First-principles data

## YSc2AlN4 (Cm)
DFT-PBEsol results
E_form: -1.72 eV/atom

## SrAg2SnS4 (I222)
DFT-HSE06 results
E_form: -0.82 eV/atom

## Cu3Bi (Pmmn)
MS-PBEl results
remark: doubtful: it includes the strain energy of another functional's geometry
E_form: 0.14 eV/atom

## Ta2MoCo9 (R3m)
DFT-r2SCAN results
E_form: 0.00 eV/atom

## HfZrTi2Pd2 (I4/mmm), I4/mmm order with 100% unlike pairs
SevenNet-0 (machine-learned potential) results
E_form: -0.47 eV/atom

## AgIn5 (I4/mcm)
r²SCAN+D3(BJ) results
E_form: 0.00 eV/atom

## Ag3CuAl2 (Amm2)
DFT-PBEsol results
E_form: -0.11 eV/atom

## Sn2ZrPbO6 (P4mm)
DFT-HSE06 results
remark: doubtful: it includes the strain energy of another functional's geometry
E_form: -1.94 eV/atom

## AlAu3O6 (P-1)
DFT-r2SCAN results
E_form: -0.98 eV/atom

## Ti3VS6Se2 (P3m1)
DFT (LDA) results
remark: doubtful: it includes the strain energy of another functional's geometry
E_form: -1.13 eV/atom

## RuCo2GeSi2 (Amm2)
RPA@PBEsol results
remark: doubtful: it includes the strain energy of another functional's geometry
E_form: -0.20 eV/atom

## MnCoPt6 (P4mm)
DFT-PBEsol results
E_form: -0.17 eV/atom

## CH7B3O (P-1)
r²SCAN+D3(BJ) results
E_form: -0.14 eV/atom

## UPtSn (P-62m)
optB86b-vdW results
remark: doubtful: it includes the strain energy of another functional's geometry
E_form: -0.46 eV/atom

## HfZr4Zn5 (P4/mmm)
DFT-HSE06 results
E_form: -0.28 eV/atom

## NbMoN2 (P-6m2)
DFT-PBEsol results
E_form: -0.89 eV/atom

## In2CuSb (Amm2)
DFT-PBEsol results
E_form: 0.07 eV/atom

## Hf3TaCu4 (P4/mmm)
MACE-MPA-0 (machine-learned potential) results
E_form: -0.01 eV/atom

## ordered InSe0.5S0.5 (P2_1/m)
HSE06+D3(BJ) results
remark: doubtful: it includes the strain energy of another functional's geometry
E_form: -0.63 eV/atom

## In8O8Te3S (P4/mmm)
DFT-HSE06 results
remark: doubtful: it includes the strain energy of another functional's geometry
E_form: -0.92 eV/atom

## magnesium tungsten oxide (I4_1/a)
DFT-r2SCAN results
E_form: -2.55 eV/atom
experiment: MgWO4 (P2/c): formation enthalpy = -1517 kJ/mol (298 K)

## La2MnFe3As4 (P-4m2)
DFT-r2SCAN results
remark: not the ground state
E_form: -0.60 eV/atom

## Pb2MgSbBi (Cmc2_1)
GAM results
remark: doubtful: it relaxed to a cell whose proportions differ from the given one's by over 8%
E_form: 0.11 eV/atom

## Hf2AlSi2 (Immm)
PET-OMat-S (machine-learned potential) results
E_form: -0.64 eV/atom